Computed values

| compound | space group | case | functional | remark | result |
|---|---|---|---|---|---|
| substitutional Pd on one Si site 0.5 Å below the Si-terminated (112) surface of tetragonal WSi2 | - | - | BEEF-vdW on rescaled rev-vdW-DF2 geometries | the same calculation in rev-vdW-DF2 missed its lab check on pure metals | energy to replace one silicon atom with palladium using the elemental solids as reservoirs -0.38 eV; impurity segregation energy, E(this site) − E(same site type 4.4 Å deep) -2.48 eV |
| amorphous In-Ga oxide (In:Ga = 2:1) | - | Ga atom (bonded to 4 O; to 5 O without the defect; 2.18 Å from the defect) at an O vacancy (charge 0; the missing O was bonded to 2 In and 1 Ga; nearest metals In at 1.9 Å, In at 2.1 Å, Ga at 2.2 Å, In at 3.6 Å and In at 3.6 Å) | r²SCAN | not checked against measurements; a learned potential made the glass; it may ionize in a larger cell; with the core hole its sign may differ | initial-state Ga 1s core-level binding energy shift relative to the Ga average in the defect-free film 0.58 eV; defect-induced initial-state shift in the Ga 1s binding energy of the same atom 0.44 eV |
| vitreous HfSiO4 | - | reaction Si-O + NH3 → Si-NH2 + H-O of one molecule with one Si-O bond, before reaction, molecule next to a 1.62 Å scissile bond chosen as representative, where the attacked silicon has 4 O ligands and the leaving oxygen binds 2 Si at 138° to the bond | r²SCAN+rVV10 | a learned potential made the glass; other bonds change too | internuclear distance r between the attacked silicon and the leaving oxygen 1.62 angstrom; distance from the molecule-derived N to the attacked Si site 3.34 angstrom; d(N_molecule–H_transferred) 1.02 angstrom; d(O_leaving–H_transferred) 3.52 angstrom |
| antipolar orthorhombic (Pbca) HfO2 | - | clamped to the polar phase's (101) plane at +3% biaxial strain, in its own lowest orientation | r²SCAN+rVV10 | - | mean qB(Hf) 2.73 e; mean qB(O) -1.37 e |
| bare (111)-oriented platinum surface | - | F atom (bonded to Pt of the surface) of adsorbed atomic F, surface coverage 0.94 nm⁻² | r²SCAN ΔSCF on r²SCAN+rVV10 geometries | not checked against measurements | BE(F 1s) + Φ(adsorbate-free surface) − BE(F 1s, F bonded to H in HF gas) -7.18 eV; F 1s BE shift, initial-state part (adsorbate-free surface WF added, reference: F bonded to H in gas-phase HF) -1.16 eV; electronic relaxation part of the work-function-corrected fluorine 1s XPS shift vs. F attached to H in HF vapour (Φ of the adsorbate-free surface added) -6.02 eV |
| amorphous Ga-Zn oxide (Ga:Zn = 1:2) | - | O atom (bonded to 1 Ga and 2 Zn; 3.62 Å from the defect) at an O vacancy (charge +2; the missing O was bonded to 1 Ga and 2 Zn; nearest metals Zn at 2.1 Å, Zn at 2.1 Å, Ga at 2.5 Å, Zn at 2.9 Å and Zn at 3.3 Å) | LAK on r²SCAN geometries | such values missed their lab check; a learned potential made the glass; includes a lasting rearrangement of the glass | ¹⁷O quadrupolar coupling constant C_Q 4.41 MHz |
| α-quartz GeO2 | - | vacancy-H pair (Vac_Ge–H_i), charge state -1, C1 symmetry | PBEsol at r²SCAN's lattice | - | d(H–O) at the defect (72-atom host supercell, 1 k-point) 1.065 angstrom; r(H···O) (defect H to nearest acceptor it faces, 72-site cell, 1×1×1 k-mesh) 1.463 angstrom; d(O–O) at the defect (72-site cell, 1 k-point) 1.459 angstrom |
| bare Ir(111) | - | C atom (bonded to H, 2 C and Co, and to Ir of the surface) of intact adsorbed CoCp2, coverage 0.98 per nm² | RPBE ΔSCF on r²SCAN+rVV10 geometries | its lab check passed, but had no case like this; partly dissociated, with a bond stretched by over 18%; may be in another magnetic state | C 1s binding energy (referenced to the Fermi level, calibrated to one measured line) 284.13 eV |
| Zn2SnO4 (P4122) with Ce on 25% of the Sn sites (3.1×10²¹ cm⁻³) | - | periodic array of neutral dopants, at the undoped r2SCAN lattice, no spin-orbit coupling | TASK on r²SCAN geometries | not checked against measurements | calculated mean energy of the third-lowest impurity band in the gap (above the valence band edge) 3.10 eV; calculated bottom of the third-lowest impurity band in the gap (above the valence band edge) 3.06 eV; calculated top of the third-lowest impurity band in the gap (above the valence band edge) 3.12 eV; filling of the third-lowest impurity band in the gap 0.0 %; share on Ce of the third-lowest impurity band in the gap 93 %; share on Ce's neighbors of the third-lowest impurity band in the gap 5 % |
| chlorinated rutile TiO2(110), with 2.6 terminal Cl and 2.6 bridging Cl per nm² | - | O atom (bonded to H and C; donating an H bond to O) of intact adsorbed HCOOH, coverage 0.87 per nm² | r²SCAN+rVV10 | - | bonded O–H distance 1.02 angstrom; bonded O–C distance 1.28 angstrom; d(H···O) of the donated H-bond 1.55 angstrom; z coordinate relative to the highest non-hydrogen atom of the slab without adsorbate 0.9 angstrom |
| reaction Ti(N(CH3)2)2Cl2* → Ti(CH3NCH2)(N(CH3)2)Cl2* + H* on Al-terminated Al3Ti(110) precovered with 2.9 N(CH3)2 per nm² | - | 1.4 nm² surface supercell | harmonic transition-state theory on RPBE//rev-vdW-DF2 | the layer rearranges into a higher form than its reference, and a lower one may exist; the program warned about an electronic state; may be too fast, as any rise to the separated fragments isn't counted; the reactant is unbound in this method, so this means little | log10(k1/s⁻¹), forward step, T = 200 °C -0.7; log10(k1/s⁻¹), forward step, T = 300 °C 1.8; log10(k1/s⁻¹), forward step, T = 400 °C 3.5 |
| Rh(MeCp)(chd) adsorbed on Rh(111) precovered with 7.6 CO per nm² | - | 1.57 nm² cell, chd: 1,3-cyclohexadiene | rev-vdW-DF2 | - | shortest C-Rh distance (adsorbate C, surface Rh) 2.27 angstrom; largest Rh-C bond length inside the adsorbate 2.39 angstrom; longest carbon-carbon bond length in the adsorbate 1.54 angstrom |
| hydroxylated bixbyite In2O3(111) surface with a bridging OH density of 3.4 nm⁻² | - | reaction O-H* + Sn(tBu)(NMe2)3 → O-Sn(tBu)(NMe2)2* + HNMe2 (first ligand exchange), surface cell area 1.78 nm² | RPBE//r²SCAN+rVV10 | r2SCAN+rVV10 missed its lab check on barriers | Ea (relative to the adsorbed state) -0.37 eV; transition-state energy relative to the separated reactants 0.97 eV; reverse activation energy from the adsorbed products 0.19 eV |
| Si | - | Se-Se pair (Se_Si–Se_Si), charge +1, spin 1/2, about D3d symmetry, nucleus: Si with 4 Si at 2.35 to 2.36 Å, 4.41 Å from the atom with the most spin, mean of 6 alike | HSE06 | probably depends on the cell's size; sensitive to the k-mesh; the isotropic part lacks core polarization | ²⁹Si a_iso -8.15 MHz; anisotropic ²⁹Si hyperfine constant b (A∥ = a + 2b) 0.06 MHz |
| Te-for-Se substitution in a suspended 2H Janus WSSe monolayer | - | - | dielectric-dependent range-separated hybrid r²SCAN | - | stable charge state at midgap Fermi level 0.00 e; q of the only stable charge state 0.00 e |
| surface step Mo(C6H6)* + O* → Mo* + cyclo[CH(O)CHCHCHCHCH]* on Mo(321) | - | - | harmonic transition-state theory on rev-vdW-DF2 | this method missed its lab check on barriers; an adsorbate's ring lies on the surface, and has nearly left its metal; the barrier may be far too high, as the path may not begin at the reactant's lowest pose; the path's real top is probably higher; only an estimate, as no saddle converged | common logarithm of the rate constant of the forward reaction in s⁻¹ per site, at 200 °C and unit coverages -14.4; common logarithm of the rate constant of the forward reaction in s⁻¹ per site, at 300 °C and unit coverages -9.5; common logarithm of the rate constant of the forward reaction in s⁻¹ per site, at 400 °C and unit coverages -6.1 |
| OH-terminated amorphous InGaZnO4 (6.9 OH nm⁻²) | - | band of the Ga-O stretch of OH bonded to Ga (mixed with the bend of OH bonded to two Zn; the lower in wavenumber of 2 such; 2 modes per cell) at the reacting site before the step O-H* + MoO2Cl2 → O-MoO2Cl* + HCl, 1.2 nm² supercell | rev-vdW-DF2 | such values missed their lab check in r2SCAN+rVV10; one small patch, and a learned potential made the glass | intensity-weighted mean harmonic frequency 630 cm-1 |
| aqueous reaction between the NH2O⁻ anion and Si(SiH3)(OH)2-H (a cluster analogue of silicon) that breaks the Si–H bond | - | 3 additional explicit water molecules, 1 M etchant, associative mechanism | PBE0-D3(BJ)/SMD//B3LYP-D4 | this method missed its lab check | G(product complex) − G(separated reactants) at 25 °C -88.6 kJ/mol |
| ordered Hf0.5Zr0.5O2 | No. 7 | Y on the Zr site, net spin moment: 1 μB for charge 0, 0 μB for charge -1 | HSE06 | the same atoms are lower as another defect; from an extrapolated curve; such values missed their lab check | reorganisation energy λ for q = 0, starting at the q = -1 equilibrium geometry 0.96 eV; HR factor, q = 0, starting at the q = -1 geometry 28 |
| diamond(100)-(2×1), with one H on each dimer atom, after replacing 11.9 H per nm² by Cl | - | reaction H(surface) + HCl(g) → Cl(surface) + H2(g), surface unit cell of 1.01 nm² | rev-vdW-DF2//r²SCAN+rVV10 | r2SCAN+rVV10 missed its lab check on metals | mean energy of reaction for building up this coverage from zero 1.40 eV; mean ΔE_rxn from 7.9 nm⁻² up to this coverage 2.88 eV |
| baddeleyite (O2Zr) | - | oxygen monovacancy (V_O), 4-fold coordinated O site, charge-neutral | PBEsol | a lower structure may have been missed; this charge state may not be the stable one | vacancy–Zr distance (2 nearest Zr atoms) 2.16 angstrom; distance of the 3rd closest zirconium atom from the vacancy center 2.24 angstrom; radial distance r from the vacancy to its 4th nearest zirconium atom 2.27 angstrom; vacancy–O distance (2 nearest O atoms) 2.52 angstrom; distance of the 3rd closest oxygen atom from the vacancy center 2.58 angstrom; radial distance r from the vacancy to its 4th nearest oxygen atom 2.59 angstrom |
| acid hydrolysis of the Ge–Si bond in the SiGe cluster model GeH(SiH3)2-SiH3 by aqueous H3O⁺ | - | 3 extra explicit H2O, [etchant] = 1 M, direct route, no adduct | B3LYP-D4/C-PCM | this method missed its lab check; ωB97M-V's barriers for Ge and SiGe are far above those from measured etch rates | free energy rise between the two structures that determine the ωB97M-V barrier (25 °C) 209.6 kJ/mol |
| O vacancy near the SiO2/Si0.75Ge0.25(001) interface, Si0.75Ge0.25 coherently strained to Si | - | 5.7 Å into the amorphous SiO2 from interface 1, total charge 0, reaction: Si-Si + HCl → Si-Cl + H-Si | HSE06 | one path at one site in one model; an end point may not be fully relaxed; may include a change elsewhere in the stack; more than one step, with one saddle converged; the reactants have a lower arrangement; not checked against measurements | Ea,fwd 1.39 eV |
| SnF4 surface with (001) orientation | - | reaction Sn(CH3COO)2* + 2 F* → Sn vacancy + SnF2(CH3COO)2(g) at a top Sn atom (originally bonded to 6 F), surface unit cell of 1.65 nm² | HSE06-D3(BJ)//r²SCAN+rVV10 | not checked against measurements | etch product desorption energy 3.37 eV |